* C (space group No. 227), Li substitutional: hybrid DFT (HSE06) d_min(Li–C), q = -2 1.69 Å, displacement of Li from the lattice site in charge state -2 0.13 Å, d_min(Li–C), q = -3 1.71 Å, displacement of Li from the lattice site in charge state -3 0.01 Å
* 4H-CSi, Li atom occupying a Si lattice site, on the 2a site with 4 C neighbours at a mean 1.88 Å: DD-RSH-CAM d_min(Li–C), q = -2 2.00 Å, displacement of Li from the lattice site in charge state -2 0.11 Å, d_min(Li–C), q = -3 2.04 Å, displacement of Li from the lattice site in charge state -3 0.01 Å